At the r2SCAN meta-GGA level, the molybdenum tantalum vanadium carbide MoTa₂VC₃ (No. 160) shows a density of electronic states g(E) within roughly 0.2 eV on either side of the Fermi level of 0.438 states/eV per atom. According to r2SCAN meta-GGA, A15 IrV₃ (No. 223) (ε_biax = +3.6% in the (111) plane) has a density of electronic states g(E) within roughly 0.2 eV on either side of the Fermi level of 0.593 states/eV per atom, a strain energy per atom of 42.31 meV per atom and an average in-plane stress (σ_xx + σ_yy)/2 (tensile > 0) of 13.27 GPa. According to PBEsol+U, the barium manganese oxide Ba₂MnO₃ (No. 71) (using the Sr₂MnO₃ cell parameters) has a density of electronic states g(E) within roughly 0.2 eV on either side of the Fermi level of 0.129 states/eV per atom, a DOS spin polarization near E_F of -5.16 % and a largest local spin magnetic moment μ_spin of 3.647 μB. At the HISS level, ScPtAg (I4mm) shows a density of electronic states g(E) within roughly 0.2 eV on either side of the Fermi level of 0.421 states/eV per atom and a mean Fermi speed of 5.754 10⁵ m/s. According to DFT (PBEsol), D022 Al₃Ta (ε_biax = -1% in the (001) plane) has a density of electronic states g(E) within roughly 0.2 eV on either side of the Fermi level of 0.166 states/eV per atom, a mean Fermi speed of 3.392 10⁵ m/s, a strain energy per atom of 3.409 meV per atom and an average in-plane stress (σ_xx + σ_yy)/2 (tensile > 0) of -3.564 GPa. At the DFT-LDA level, PdIn2 (R-3m) shows a density of electronic states g(E) within roughly 0.2 eV on either side of the Fermi level of 0.384 states/eV per atom and a mean Fermi speed of 8.877 10⁵ m/s. According to DFT (PBEsol), LaScAl₂ intermetallic (No. 225) (using the LaScZn₂ cell parameters) has a density of electronic states g(E) within roughly 0.2 eV on either side of the Fermi level of 0.401 states/eV per atom, a mean Fermi speed of 4.285 10⁵ m/s, an isotropically averaged Drude plasma energy of 3.484 eV and a direction-averaged ρλ of 22.58 10⁻¹⁶ Ω m². According to PBEsol+SOC, Co₇Cu intermetallic (No. 225) (remark: doubtful) has a density of electronic states g(E) within roughly 0.2 eV on either side of the Fermi level of 1.237 states/eV per atom. At the HSE06 hybrid DFT level, Al₃B₂N₄Sb (No. 160) shows a density of electronic states g(E) within roughly 0.2 eV on either side of the Fermi level of 0.063 states/eV per atom. According to AM05, the magnesium zinc silicide MgZnSi (No. 216) has a density of electronic states g(E) within roughly 0.2 eV on either side of the Fermi level of 0.175 states/eV per atom and a mean Fermi speed of 7.553 10⁵ m/s. At the HSE06 hybrid DFT level, Zr2InN (R3m) shows a density of electronic states g(E) within roughly 0.2 eV on either side of the Fermi level of 0.343 states/eV per atom and a mean Fermi speed of 5.069 10⁵ m/s. According to r2SCAN meta-GGA, SrPt2Hg3 (P6/mmm) (on the lattice of SrPt2Zn3) has a density of electronic states g(E) within roughly 0.2 eV on either side of the Fermi level of 0.369 states/eV per atom.